Computed values

| compound | symmetry | system | functional | remark | 295 K resistivity of a square nanowire, 5 nm × 5 nm cross-section [micro-ohm cm] | 295 K resistivity of a square nanowire, 10 nm × 10 nm cross-section [micro-ohm cm] | 295 K resistivity of a square nanowire, 20 nm × 20 nm cross-section [micro-ohm cm] | 295 K resistivity of a square nanowire, 50 nm × 50 nm cross-section [micro-ohm cm] |
|---|---|---|---|---|---|---|---|---|
| BNi₄Y | P6/mmm | orientation-averaged, single crystal, diffuse surface scattering (p = 0) | r2SCAN + a Boltzmann size-effect model | not checked against measurements; its bulk resistivity comes from a calculation that missed its lab check | 63.8 | 42.8 | 32.2 | 26.0 |